Relaxed structures from a DFT study of Li on Ga's site at the perfect basal screw dislocation in GaN (P63mc)

They can include metastable forms and reference structures, such as a clean host or a free molecule. Learned potentials proposed many of the starting structures, and made any amorphous part.

The defect in the dipole's cell (Ga287LiN288), relaxed in r2SCAN:
576
Lattice="16.6421 -15.5336 1.5917 16.5744 15.5336 -1.592 0 0 12.7345" pbc="T T T"
N 23.27 7.437 -0.668
Ga 10.365 8.087 -0.635
N 12.206 7.454 -0.479
Ga 21.435 8.09 -0.505
N 21.435 10.043 -0.49
Ga 12.204 10.679 -0.499
N 21.432 4.876 -0.387
Ga 12.221 5.502 -0.419
N 17.738 7.458 -0.403
Ga 15.898 8.093 -0.4
N 15.899 10.042 -0.407
Ga 17.738 10.682 -0.398
N 15.907 4.865 -0.311
Ga 17.743 5.509 -0.317
N 17.732 12.632 -0.326
Ga 15.893 13.27 -0.309
N 12.206 2.263 -0.182
Ga 21.397 2.93 -0.224
N 17.728 2.274 -0.129
Ga 15.895 2.915 -0.142
N 15.93 -0.318 0.14
Ga 17.757 0.327 0.116
Ga 29.709 2.908 0.135
N 21.452 -0.318 0.207
Ga 12.24 0.316 0.183
N 3.86 2.276 0.204
N 17.768 -2.903 0.324
Ga 15.928 -2.269 0.301
Ga 23.264 0.341 0.289
N 12.245 -2.92 0.393
Ga 21.46 -2.271 0.415
N 10.429 -0.325 0.38
Ga 10.412 -2.271 0.537
N 25.907 2.19 0.508
Ga 23.309 -4.846 0.647
N 23.301 -2.887 0.616
Ga 7.61 2.903 0.558
N 7.615 4.854 0.606
Ga 26.055 5.509 0.647
N 10.402 -5.505 0.663
N 27.009 -5.492 0.925
Ga 6.7 -4.847 0.945
N 9.431 7.445 0.943
Ga 24.199 8.095 0.903
N 6.689 -2.892 0.968
Ga 27.007 -2.244 1.026
N 24.218 4.84 1.025
Ga 9.444 5.491 0.96
N 20.5 7.462 1.102
Ga 13.135 8.091 1.118
N 13.135 10.042 1.096
Ga 20.504 10.681 1.117
N 28.836 -2.9 1.187
Ga 4.853 -2.269 1.175
N 27.013 -0.264 1.16
N 9.394 2.249 1.243
Ga 24.148 2.889 1.162
N 13.149 4.861 1.197
Ga 20.501 5.515 1.204
N 14.974 7.455 1.192
Ga 18.661 8.097 1.182
N 18.663 10.046 1.186
Ga 14.974 10.679 1.185
Ga 6.644 0.35 1.317
N 18.665 4.872 1.283
Ga 14.983 5.504 1.267
N 14.969 12.629 1.267
Ga 18.657 13.27 1.273
N 4.837 -0.318 1.388
N 32.533 -0.316 1.443
Ga 28.847 0.342 1.383
N 20.47 2.274 1.405
Ga 13.137 2.912 1.4
Ga 18.644 2.922 1.443
Ga 1.145 0.331 1.473
N 14.971 2.271 1.465
N 14.997 -13.26 1.717
Ga 18.678 -12.612 1.746
N 18.686 -0.316 1.733
Ga 14.999 0.321 1.714
N 13.176 -0.323 1.79
Ga 20.51 0.337 1.751
N 28.801 2.278 1.761
Ga 4.794 2.926 1.835
N 18.699 -10.661 1.908
Ga 15.009 -10.035 1.917
N 15.008 -2.908 1.908
Ga 18.69 -2.268 1.908
N 13.184 -10.678 1.994
Ga 20.534 -10.021 1.994
N 15.01 -8.081 1.994
Ga 18.694 -7.44 2.006
N 18.698 -5.488 1.998
Ga 15.008 -4.859 1.995
N 20.529 -2.903 2.006
Ga 13.169 -2.274 1.957
N 24.279 -0.304 2.021
Ga 9.445 0.318 1.963
N 6.591 2.243 2.021
Ga 26.999 2.961 1.973
N 20.535 -8.072 2.09
Ga 13.168 -7.447 2.063
N 13.172 -5.496 2.082
Ga 20.537 -4.856 2.068
N 9.462 -2.907 2.171
Ga 24.241 -2.252 2.221
N 26.996 4.878 2.216
Ga 6.664 5.489 2.187
N 9.452 -8.066 2.266
Ga 24.237 -7.447 2.295
N 24.244 -5.488 2.26
Ga 9.472 -4.86 2.266
N 7.628 -5.485 2.518
Ga 26.08 -4.847 2.502
Ga 7.64 -2.256 2.549
N 23.264 7.448 2.517
Ga 10.366 8.085 2.547
N 26.07 -2.887 2.581
N 10.391 4.852 2.593
Ga 23.268 5.498 2.615
N 12.207 7.453 2.703
Ga 21.429 8.096 2.68
N 21.433 10.047 2.694
Ga 12.21 10.673 2.684
N 3.921 -2.901 2.766
Ga 29.775 -2.262 2.804
N 7.687 -0.311 2.758
Ga 26.039 0.346 2.788
N 23.171 2.242 2.818
Ga 10.38 2.907 2.832
N 21.425 4.878 2.797
Ga 12.221 5.501 2.764
N 17.738 7.459 2.781
Ga 15.898 8.093 2.784
N 15.899 10.043 2.775
Ga 17.738 10.682 2.786
N 15.906 4.865 2.873
Ga 17.741 5.51 2.868
N 17.733 12.632 2.857
Ga 15.894 13.268 2.875
N 2.076 -0.314 3.039
N 29.775 -0.313 2.962
Ga 3.9 0.341 3.028
Ga 31.606 0.326 3.05
N 12.207 2.263 3.002
Ga 15.893 2.915 3.043
Ga 21.381 2.93 2.97
N 17.725 2.275 3.058
N 17.755 -13.257 3.315
Ga 15.92 -12.616 3.315
N 15.927 -0.318 3.323
Ga 17.755 0.327 3.3
N 21.438 -0.323 3.393
Ga 12.24 0.317 3.367
N 3.861 2.276 3.386
Ga 29.748 2.921 3.36
N 15.94 -10.667 3.497
Ga 17.773 -10.025 3.505
N 17.767 -2.903 3.507
Ga 15.928 -2.268 3.484
Ga 23.244 0.34 3.477
N 25.992 2.261 3.547
N 21.465 -10.657 3.587
Ga 12.26 -10.026 3.603
N 17.772 -8.075 3.591
Ga 15.93 -7.443 3.584
N 15.933 -5.492 3.589
Ga 17.771 -4.855 3.581
N 12.246 -2.916 3.577
Ga 21.456 -2.275 3.6
N 10.429 -0.324 3.564
N 12.24 -8.076 3.666
Ga 21.465 -7.444 3.697
N 21.469 -5.491 3.676
Ga 12.244 -4.864 3.678
Ga 10.412 -2.269 3.721
Ga 7.611 2.903 3.741
Ga 10.398 -7.442 3.83
N 10.404 -5.49 3.85
Ga 23.307 -4.851 3.83
N 23.295 -2.895 3.8
N 7.615 4.854 3.79
Ga 26.05 5.503 3.841
N 23.303 -8.09 3.864
N 27.012 -5.494 4.106
Ga 6.698 -4.843 4.131
Ga 9.445 5.49 4.144
N 9.433 7.444 4.126
Ga 24.201 8.092 4.085
N 6.689 -2.889 4.153
Ga 27.02 -2.263 4.218
N 24.219 4.857 4.195
Ga 24.215 2.909 4.263
N 20.499 7.463 4.287
Ga 13.136 8.086 4.302
N 13.138 10.035 4.281
Ga 20.503 10.682 4.302
N 28.851 -2.914 4.369
Ga 4.852 -2.268 4.359
N 27.034 -0.319 4.355
N 9.394 2.249 4.426
N 13.149 4.86 4.381
Ga 20.5 5.517 4.389
N 14.976 7.453 4.376
Ga 18.66 8.097 4.367
N 18.663 10.046 4.37
Ga 14.977 10.676 4.369
Ga 6.645 0.351 4.5
N 18.664 4.872 4.467
Ga 14.984 5.503 4.451
N 14.975 12.624 4.452
Ga 18.657 13.269 4.457
N 4.837 -0.317 4.571
N 32.534 -0.317 4.624
Ga 28.848 0.325 4.573
N 20.463 2.273 4.596
Ga 13.137 2.912 4.584
Ga 18.641 2.922 4.631
Ga 1.147 0.33 4.656
N 14.972 2.271 4.651
N 15.001 -13.261 4.896
Ga 18.679 -12.611 4.927
N 18.68 -0.318 4.918
Ga 15 0.322 4.898
Ga 20.502 0.335 4.936
N 28.816 2.266 4.944
N 13.176 -0.322 4.975
Ga 4.796 2.926 5.018
N 18.699 -10.661 5.091
Ga 15.018 -10.028 5.102
N 15.008 -2.908 5.093
Ga 13.169 -2.272 5.142
Ga 18.688 -2.269 5.091
Ga 9.445 0.319 5.147
Ga 26.998 2.92 5.13
N 13.183 -10.669 5.174
Ga 20.534 -10.022 5.178
N 15.01 -8.078 5.178
Ga 13.169 -7.445 5.249
Ga 18.693 -7.44 5.189
N 18.696 -5.489 5.182
Ga 15.009 -4.859 5.179
N 20.526 -2.906 5.19
N 24.287 -0.316 5.192
N 6.592 2.244 5.204
N 20.534 -8.073 5.274
N 13.172 -5.496 5.265
Ga 20.535 -4.859 5.251
N 9.462 -8.082 5.438
N 24.242 -5.499 5.441
N 9.461 -2.903 5.356
Ga 24.245 -2.264 5.4
N 27 4.856 5.387
Ga 6.664 5.488 5.372
Ga 24.236 -7.453 5.477
Ga 9.472 -4.854 5.453
N 7.632 -5.488 5.701
Ga 26.078 -4.862 5.685
Ga 7.639 -2.254 5.734
N 23.268 7.446 5.699
Ga 10.366 8.082 5.732
N 26.068 -2.911 5.764
N 10.39 4.852 5.777
Ga 23.273 5.495 5.794
N 7.686 -0.31 5.942
Ga 12.221 5.5 5.949
N 12.208 7.451 5.888
Ga 21.432 8.095 5.864
N 21.434 10.046 5.878
Ga 12.213 10.664 5.868
N 3.921 -2.9 5.951
Ga 29.781 -2.272 5.988
Ga 26.055 0.319 5.952
N 23.201 2.236 5.969
Ga 10.379 2.908 6.016
N 21.432 4.875 5.977
N 17.739 7.458 5.966
Ga 15.899 8.091 5.968
N 15.9 10.04 5.96
Ga 17.739 10.681 5.97
N 17.735 12.631 6.041
N 29.785 -0.324 6.146
Ga 21.407 2.926 6.141
N 15.908 4.864 6.058
Ga 17.743 5.509 6.053
Ga 15.896 13.267 6.061
N 2.077 -0.315 6.223
Ga 3.901 0.34 6.212
Ga 31.61 0.323 6.235
N 12.206 2.263 6.186
N 17.729 2.274 6.247
Ga 15.895 2.915 6.23
N 17.759 -13.258 6.497
Ga 15.928 -12.616 6.502
N 15.928 -0.318 6.508
Ga 17.755 0.326 6.486
Ga 29.754 2.913 6.548
N 21.442 -0.325 6.571
Ga 12.24 0.317 6.552
Ga 23.25 0.335 6.643
N 3.864 2.276 6.569
N 15.94 -10.667 6.68
Ga 17.774 -10.025 6.69
N 17.767 -2.903 6.692
Ga 15.928 -2.269 6.669
N 10.43 -0.323 6.748
N 26.008 2.242 6.705
N 21.465 -10.656 6.771
Ga 12.257 -10.03 6.792
N 12.241 -8.081 6.85
N 17.772 -8.074 6.775
Ga 15.931 -7.442 6.769
N 15.934 -5.491 6.773
Ga 17.771 -4.855 6.766
N 12.245 -2.918 6.761
Ga 21.457 -2.278 6.78
Ga 21.464 -7.446 6.88
N 21.466 -5.494 6.859
Ga 12.243 -4.866 6.863
Ga 10.412 -2.268 6.906
Ga 7.61 2.903 6.925
N 23.303 -8.091 7.049
Ga 10.4 -7.449 7.014
N 10.403 -5.497 7.032
Ga 23.305 -4.861 7.009
N 23.291 -2.909 6.975
N 7.614 4.854 6.974
Ga 26.059 5.487 7.028
N 27.012 -5.499 7.292
Ga 6.7 -4.847 7.315
N 6.689 -2.892 7.337
Ga 9.445 5.49 7.328
N 9.432 7.444 7.312
Ga 24.205 8.083 7.27
Ga 27.024 -2.289 7.391
Ga 24.239 2.903 7.415
N 24.225 4.848 7.372
Ga 4.853 -2.269 7.544
N 27.042 -0.348 7.518
N 20.503 7.46 7.47
Ga 13.136 8.086 7.488
N 13.138 10.034 7.468
Ga 20.505 10.68 7.486
N 28.856 -2.925 7.552
N 9.393 2.249 7.61
N 13.149 4.86 7.566
Ga 14.984 5.503 7.635
Ga 20.508 5.512 7.571
N 14.976 7.453 7.56
Ga 18.663 8.096 7.55
N 18.664 10.045 7.554
Ga 14.977 10.674 7.553
N 14.976 12.621 7.636
Ga 18.657 13.269 7.642
Ga 6.644 0.35 7.685
N 18.672 4.87 7.651
N 4.837 -0.318 7.756
N 32.538 -0.319 7.809
Ga 1.149 0.33 7.841
Ga 28.855 0.307 7.756
N 14.971 2.271 7.835
N 20.49 2.272 7.779
Ga 13.137 2.912 7.768
Ga 18.657 2.92 7.815
N 15.009 -13.264 8.078
Ga 18.683 -12.611 8.11
N 18.688 -0.316 8.102
Ga 14.999 0.321 8.083
Ga 20.513 0.332 8.119
N 28.832 2.247 8.122
N 13.176 -0.323 8.159
Ga 4.795 2.926 8.203
N 18.7 -10.66 8.275
Ga 15.016 -10.03 8.288
N 15.008 -2.909 8.277
Ga 13.169 -2.273 8.327
Ga 18.691 -2.268 8.275
Ga 9.445 0.319 8.331
Ga 27.029 2.893 8.297
N 13.182 -10.675 8.358
Ga 20.535 -10.022 8.362
N 15.009 -8.079 8.361
Ga 13.167 -7.449 8.437
Ga 18.694 -7.439 8.374
N 13.171 -5.499 8.449
N 18.697 -5.488 8.366
Ga 15.008 -4.86 8.364
Ga 20.537 -4.858 8.436
N 20.53 -2.904 8.375
N 24.26 -0.349 8.358
N 6.591 2.243 8.389
N 20.535 -8.073 8.459
N 9.462 -2.907 8.539
N 9.466 -8.096 8.619
N 24.241 -5.494 8.627
Ga 9.472 -4.858 8.637
Ga 24.234 -2.285 8.575
N 26.997 4.824 8.576
Ga 6.664 5.489 8.556
Ga 24.236 -7.451 8.662
N 7.633 -5.495 8.885
Ga 26.08 -4.861 8.871
N 26.068 -2.907 8.95
Ga 7.639 -2.256 8.918
N 23.271 7.435 8.882
Ga 10.366 8.084 8.917
N 10.39 4.852 8.961
Ga 23.288 5.481 8.98
Ga 21.436 8.09 9.046
N 3.921 -2.901 9.135
N 7.686 -0.311 9.126
Ga 26.027 0.245 9.076
Ga 12.221 5.501 9.133
N 12.207 7.452 9.073
N 17.739 7.457 9.149
N 15.9 10.04 9.145
N 21.436 10.043 9.061
Ga 12.209 10.671 9.052
Ga 29.782 -2.274 9.172
N 23.247 2.239 9.17
Ga 10.379 2.908 9.2
N 15.909 4.865 9.241
N 21.44 4.872 9.162
Ga 17.745 5.508 9.235
Ga 15.899 8.091 9.152
Ga 17.738 10.681 9.154
N 17.733 12.631 9.225
Ga 15.893 13.269 9.245
N 29.788 -0.336 9.328
Ga 21.422 2.929 9.329
N 2.076 -0.315 9.409
Ga 3.9 0.34 9.397
Ga 31.608 0.327 9.417
N 12.205 2.263 9.369
N 17.731 2.274 9.425
Ga 15.896 2.915 9.411
N 17.766 -13.258 9.678
Ga 15.935 -12.615 9.685
N 15.93 -0.318 9.692
Ga 12.24 0.317 9.735
Ga 17.758 0.326 9.669
N 21.451 -0.319 9.757
Ga 23.265 0.334 9.827
N 25.906 2.118 9.751
N 3.861 2.275 9.755
Ga 29.753 2.906 9.753
N 15.941 -10.665 9.864
Ga 17.774 -10.024 9.874
Ga 17.771 -4.855 9.949
N 12.244 -2.919 9.945
N 17.769 -2.903 9.875
Ga 15.928 -2.269 9.853
N 10.429 -0.325 9.932
N 21.465 -10.656 9.955
Ga 12.255 -10.042 9.986
N 12.238 -8.089 10.033
N 17.773 -8.074 9.959
Ga 15.931 -7.443 9.954
N 15.934 -5.492 9.956
N 21.469 -5.49 10.044
Ga 12.243 -4.868 10.047
Ga 21.459 -2.273 9.966
Ga 21.465 -7.444 10.065
Ga 10.412 -2.27 10.089
Ga 7.61 2.904 10.109
N 23.303 -8.089 10.234
Ga 10.397 -7.457 10.2
N 10.403 -5.502 10.214
Ga 23.307 -4.854 10.199
N 23.297 -2.897 10.17
N 7.615 4.854 10.158
Ga 26.074 5.456 10.247
N 27.011 -5.496 10.478
Ga 6.701 -4.849 10.499
N 6.69 -2.894 10.52
Ga 9.444 5.491 10.512
N 9.432 7.445 10.495
Ga 24.208 8.079 10.451
Ga 27.022 -2.264 10.578
N 24.224 4.83 10.567
N 28.849 -2.915 10.737
Ga 4.853 -2.27 10.727
N 27.037 -0.304 10.696
Ga 24.212 2.897 10.692
N 13.149 4.86 10.749
N 14.974 7.455 10.743
N 20.502 7.459 10.652
Ga 13.134 8.091 10.671
Ga 18.663 8.096 10.733
N 13.134 10.041 10.653
N 18.664 10.045 10.737
Ga 14.975 10.677 10.737
Ga 20.505 10.679 10.668
N 9.393 2.249 10.794
N 18.67 4.871 10.833
Ga 14.983 5.504 10.818
Ga 20.507 5.513 10.753
N 14.97 12.624 10.82
Ga 18.657 13.269 10.825
N 4.837 -0.319 10.939
Ga 6.644 0.35 10.868
Ga 28.863 0.352 10.933
N 32.532 -0.318 10.996
Ga 1.144 0.33 11.026
N 14.971 2.271 11.016
N 20.482 2.273 10.952
Ga 13.137 2.912 10.951
Ga 18.652 2.921 10.993
N 15.025 -13.262 11.25
Ga 18.679 -12.612 11.297
N 13.176 -0.324 11.342
N 18.69 -0.315 11.285
Ga 15 0.321 11.265
Ga 20.515 0.336 11.302
N 28.859 2.232 11.274
Ga 4.794 2.926 11.387
N 13.181 -10.672 11.548
N 18.699 -10.661 11.459
Ga 15.01 -10.032 11.474
Ga 20.534 -10.021 11.546
N 15.01 -8.079 11.544
N 18.698 -5.488 11.549
Ga 15.007 -4.861 11.547
N 15.008 -2.91 11.46
Ga 13.169 -2.274 11.51
Ga 18.691 -2.267 11.459
Ga 9.445 0.319 11.514
Li 27.073 2.96 11.545
N 20.535 -8.072 11.642
Ga 13.166 -7.454 11.621
Ga 18.694 -7.439 11.558
N 13.171 -5.501 11.631
Ga 20.537 -4.855 11.619
N 20.53 -2.901 11.559
N 24.288 -0.3 11.554
N 6.59 2.243 11.573
N 9.462 -2.909 11.722
Ga 6.664 5.49 11.739
N 9.461 -8.102 11.797
Ga 24.237 -7.448 11.846
N 24.244 -5.49 11.812
Ga 9.472 -4.862 11.82
Ga 24.246 -2.254 11.766
N 26.976 4.907 11.81
N 7.632 -5.497 12.069
Ga 26.08 -4.851 12.054
N 26.07 -2.891 12.133
Ga 7.64 -2.257 12.101
N 10.39 4.852 12.144
Ga 23.28 5.483 12.171
N 3.921 -2.902 12.318
N 7.687 -0.311 12.309
Ga 26.059 0.35 12.263
Ga 29.775 -2.265 12.357
N 23.203 2.247 12.359
Ga 10.379 2.908 12.383
N 29.776 -0.329 12.525
N 2.076 -0.315 12.592
Ga 3.899 0.34 12.579
Ga 31.598 0.33 12.603
N 17.758 -13.259 12.867
Ga 15.921 -12.622 12.872
N 15.94 -10.67 13.048
N 21.465 -10.656 13.139
Ga 17.772 -10.026 13.057
N 17.772 -8.075 13.142
Ga 15.93 -7.444 13.136
N 15.934 -5.492 13.14
Ga 17.771 -4.855 13.132
Ga 12.217 -10.053 13.175
N 12.244 -8.08 13.218
Ga 21.466 -7.442 13.248
N 21.471 -5.488 13.227
Ga 12.241 -4.871 13.229
N 23.304 -8.088 13.417
Ga 10.397 -7.468 13.379
